DFT results

Calculations on the (100) surface of WIrO4 (P-421m) (6.9 Å film) with DFT (PBEsol) yield a mean density of states in a window of roughly ±0.2 eV centred on EF of 0.369 states/eV per atom.
Calculations on TiSSe (P63mc) with DFT (PBE) (remark: doubtful) yield a mean density of states in a window of roughly ±0.2 eV centred on EF of 0.242 states/eV per atom.
Calculations on a (110)-oriented film of HfC (thickness of about 14 Å, with substitution of the outermost Hf by Ta) with r2SCAN meta-GGA yield a mean density of states in a window of roughly ±0.2 eV centred on EF of 0.291 states/eV per atom.
With DFT (PBE), we obtain for a (111)-oriented film of TiH2 (thickness of about 8 Å, with substitution of the outermost H by I) a mean density of states in a window of roughly ±0.2 eV centred on EF of 0.471 states/eV per atom.
With DFT (PBE), we obtain for tetragonal AlNiCu (100) (I4mm) (t_film = 5.9 Å) (remark: doubtful) a mean density of states in a window of roughly ±0.2 eV centred on EF of 0.509 states/eV per atom.
Calculations on rhombohedral AlCd (10-10) (R-3m) (t_film = 3.4 Å) with PBEsol+D3(BJ) (remark: doubtful) yield a mean density of states in a window of roughly ±0.2 eV centred on EF of 0.494 states/eV per atom.
Calculations on TiW2 (Cmmm) with rev-vdW-DF2 yield a mean density of states in a window of roughly ±0.2 eV centred on EF of 0.974 states/eV per atom.
Calculations on cubic SnHf (P213) with DFT (PBE) yield a mean density of states in a window of roughly ±0.2 eV centred on EF of 0.815 states/eV per atom.
Calculations on Cu (001) (t_film = 3.6 Å) with PBE+D3(BJ) yield a mean density of states in a window of roughly ±0.2 eV centred on EF of 0.347 states/eV per atom.
Calculations on the (100) surface of CoNiSi (Pnma) (9.8 Å film) with DFT (PBE) yield a mean density of states in a window of roughly ±0.2 eV centred on EF of 1.000 states/eV per atom.
With DFT (PBEsol), we obtain for orthorhombic Ni2Co3Ru (110) (Pmmm) (t_film = 4.1 Å) a mean density of states in a window of roughly ±0.2 eV centred on EF of 1.526 states/eV per atom, a spin polarization ratio near the Fermi energy of -25.62 % and a largest on-site spin moment of 1.731 Bohr magnetons.
With DFT (PBEsol), we obtain for hexagonal CdAg (11-20) (P-6m2) (t_film = 6.0 Å) (remark: doubtful) a mean density of states in a window of roughly ±0.2 eV centred on EF of 0.334 states/eV per atom.
With DFT (PBEsol), we obtain for β-MnNi (110) (t_film = 12.2 Å) a mean density of states in a window of roughly ±0.2 eV centred on EF of 0.658 states/eV per atom, a spin polarization ratio near the Fermi energy of -28.88 % and a largest on-site spin moment of 3.570 Bohr magnetons.
Calculations on rhombohedral ZnK4CSe (11-20) (R3m) (t_film = 13.8 Å) with r2SCAN+SOC (remark: doubtful) yield a mean density of states in a window of roughly ±0.2 eV centred on EF of 0.144 states/eV per atom.
With r2SCAN+D3(BJ), we obtain for orthorhombic TiOBr (Pmmn) a mean density of states in a window of roughly ±0.2 eV centred on EF of 0.544 states/eV per atom.
Calculations on mitrofanovite Pt3Te4 (R-3m) with DFT (PBE) yield a mean density of states in a window of roughly ±0.2 eV centred on EF of 0.334 states/eV per atom.
Calculations on tetragonal WGe2 (I4/mmm) with rVV10 yield a mean density of states in a window of roughly ±0.2 eV centred on EF of 0.317 states/eV per atom and an average Fermi velocity of 4.647 10⁵ m/s.
With revPBE, we obtain for MnP-type NiSi (100) (t_film = 10.4 Å) a mean density of states in a window of roughly ±0.2 eV centred on EF of 0.397 states/eV per atom.
With PBE+D3(BJ), we obtain for a sheet of As (Cmce) (5 layers) a mean density of states in a window of roughly ±0.2 eV centred on EF of 0.075 states/eV per atom.
Calculations on D019 SnTi3 (P63/mmc) with DFT-LDA yield a mean density of states in a window of roughly ±0.2 eV centred on EF of 1.043 states/eV per atom.
With DFT-LDA, we obtain for C40 TaSi2 (0001) (t_film = 10.9 Å) a mean density of states in a window of roughly ±0.2 eV centred on EF of 0.714 states/eV per atom.
Calculations on a nanosheet of monoclinic Mo3TiTe8 (Pm) (2-layer stack) with r2SCAN+rVV10 yield a mean density of states in a window of roughly ±0.2 eV centred on EF of 0.374 states/eV per atom.
With WC, we obtain for face-centered cubic Co (001) (t_film = 15.8 Å) a mean density of states in a window of roughly ±0.2 eV centred on EF of 1.195 states/eV per atom, a spin polarization ratio near the Fermi energy of -74.59 % and a largest on-site spin moment of 1.846 Bohr magnetons.
With DFT (PBEsol), we obtain for orthorhombic ordered W0.5Mo0.5 (010) (Imma) (t_film = 6.7 Å) a mean density of states in a window of roughly ±0.2 eV centred on EF of 0.952 states/eV per atom.
Calculations on trigonal AlTaTiC (11-20) (P-3m1) (t_film = 6.2 Å) with DFT (PBE) yield a mean density of states in a window of roughly ±0.2 eV centred on EF of 0.608 states/eV per atom.
Calculations on the (10-10) surface of W2MoN3 (P-62m) (17.2 Å film) with DFT (PBE) yield a mean density of states in a window of roughly ±0.2 eV centred on EF of 0.552 states/eV per atom.
With r2SCAN+SOC, we obtain for InGaTe2 (R-3m) a mean density of states in a window of roughly ±0.2 eV centred on EF of 0.410 states/eV per atom and an average Fermi velocity of 9.238 10⁵ m/s.
Calculations on the (110) surface of B2 HfCo (Pm-3m) (11.0 Å film) with DFT (PBE) (remark: not the ground state) yield a mean density of states in a window of roughly ±0.2 eV centred on EF of 0.602 states/eV per atom, a spin polarization ratio near the Fermi energy of 29.79 % and a largest on-site spin moment of 0.995 Bohr magnetons.
With r2SCAN meta-GGA, we obtain for a sheet of SnCuO2 (P4mm) (1 layer) (remark: doubtful) a mean density of states in a window of roughly ±0.2 eV centred on EF of 0.235 states/eV per atom.
Calculations on a (10-10) film of LiAuSn (about 8 Å thick, with Sb for the outermost Sn) with RPBE yield a mean density of states in a window of roughly ±0.2 eV centred on EF of 0.261 states/eV per atom.
Calculations on the (100) surface of LiSc2Ga2 (P4/mbm) (13.7 Å film) with rev-vdW-DF2 yield a mean density of states in a window of roughly ±0.2 eV centred on EF of 0.993 states/eV per atom.
Calculations on a nanosheet of monoclinic VHfS4 (P2/m) (2-layer stack) with DFT-LDA yield a mean density of states in a window of roughly ±0.2 eV centred on EF of 0.590 states/eV per atom, a spin polarization ratio near the Fermi energy of 53.64 % and a largest on-site spin moment of 0.744 Bohr magnetons.